Calculated properties

Within r2SCAN, Cu₃Au [I4/mmm] is found to have a magnetic moment per atom of 0.00 μ_B/atom. Within r2SCAN, MnFeAl₄N₆ [R3m] is found to have an atomic volume of 10.6 Å³ per atom. Within strained cells' stresses (r2SCAN+rVV10), MgCdSe₄ [R3̄] (temperature: 600, bands: hse06, carriers: holes, doping: 19) is found to have a longitudinal modulus M passed to AMSET of 97 GPa. Within AMSET without the carriers' screening of phonons (r2SCAN's bands fitted to HSE06's, with spin-orbit coupling), Se₂S [P2₁/c] (temperature: 900, bands: hse06, carriers: electrons, doping: 19) is found to have a polar optical phonon scattering rate of electrons in the pure crystal at 900 K of 52.3 per ps and an AMSET-predicted Seebeck coefficient α at 900 K for 10¹⁹ cm⁻³ electron doping of -441 μV/K. Within anisotropic Eliashberg theory in r2SCAN, NaC₆ [R3m] (spin-orbit: if heavy) is found to have an anisotropic Eliashberg Tc with the r2SCAN functional (incl. SOC correction, if any) of 39.7 K. YZr₂N₃ [P4/nmm] was studied in PBEsol with the coupling to phonons, where its electronic specific heat coefficient γ equals 6.09 mJ/(mol K²). Within r2SCAN, LaCoBN [P4/nmm] is found to have a rigidity modulus of 78 GPa and a Young's modulus (Y) of 204 GPa. Ba₁₁Si₂As₈ [Iba2] (temperature: 300) was studied in Boltzmann equation in PET-MAD, on a structure that the potential relaxed and DFT didn't, where its fractional contribution of the wave-like channel to κ_ph at T = 300 K from the BTE using a machine-learning potential (MLP) equals 50.04 %, its relative contribution of four-phonon processes to the scattering of heat-carrying modes at 300 K, from the Boltzmann transport equation with a machine-learned potential equals 9.9 %, its thermal-conductivity-weighted median phonon mean free path at 300 K from the BTE with a machine-learning interatomic potential equals 18.0 nm, its lattice thermal conductivity along the a axis at 300 K from the Boltzmann transport equation with a machine learning interatomic potential equals 0.39 W/(m K), its κ_ph,b (300 K, MLIP + BTE) equals 0.37 W/(m K) and its lattice contribution to the c-axis thermal conductivity at 300 K from Boltzmann transport theory with a machine learning potential (MLP) equals 0.35 W/(m K).